Calculated properties

Compound & Space group & Theory & Bulk modulus [GPa] & measured \\
\hline
ordered Ta0.5Nb2.5C2 & C2/m & r²SCAN & 251 & - \\
TaNiB2 & Pnma & r²SCAN & 302 & - \\
AcGaO3 & Pm-3m & r²SCAN & 191 & - \\
Fe2Pd5 & I4/mmm & r²SCAN & 179 & - \\
SrCa5O6 & C2/m & r2SCAN+rVV10 & 115 & - \\
Ba2CaRh & Immm & r2SCAN+rVV10 & 15 & - \\
Sr2Rh6P5 & I4/mmm & r²SCAN & 109 & - \\
Sr3LaMnCrO8 & Amm2 & r2SCAN+U & 147 & - \\
YTa2Ru3 & P4/mmm & r²SCAN & 186 & - \\
Ca2Mg2As2O & I4/mmm & r²SCAN & 71 & - \\
Sb8S3 & R-3m & r2SCAN+D4 & 35 & - \\
Na2FeF5 & C2/c & r2SCAN+U & 50 & - \\
BaCu2(AsO4)2 & P21/c & r²SCAN & 59 & - \\
NdFe5Ga7 & Imm2 & r²SCAN & 109 & - \\
V6MnGe & Pm-3 & r²SCAN & 166 & - \\
Ca2AlSi3 & Imm2 & r²SCAN & 60 & - \\
NaSrHfTaO6 & Pc & r²SCAN & 153 & - \\
Pd2Al & Pnma & r²SCAN & 175 & - \\
CaIrF6 & R-3 & r²SCAN & 15 & - \\
Er2Si2O7 & P21/c & r²SCAN & 152 & - \\
BaRhBi & C2/m & GGA-PBEsol & 42 & - \\
ZrSnO3 & R-3 & r2SCAN+U+rVV10 & 40 & - \\
Mn2Ni5Ge & P4/mmm & r²SCAN & 173 & - \\
Li2EuGeS4 & I-42m & r²SCAN & 45 & - \\
cubic ZnS & - & r²SCAN & 78 & bulk modulus 75 GPa (zincblende) \\
Ti2MoZn & P4/mmm & r2SCAN+rVV10 & 143 & - \\
Y6Ni2Rh & Immm & r²SCAN & 65 & - \\
Ca4MgPb3 & Im-3m & r²SCAN & 34 & - \\
CsHg3Bi & Cmcm & r2SCAN+rVV10 & 29 & - \\
TaMnP & Pnma & r²SCAN & 201 & - \\
LaBiS3 & P21/m & r2SCAN+rVV10 & 65 & - \\
GeTeO5 & P21 & r²SCAN & 87 & - \\